Au₂Cu₃InSn₆ (11-20) surface (#148), 3.7 Å film; r2SCAN (remark: doubtful); DOS within ~0.2 eV of EF 0.328 states/eV per atom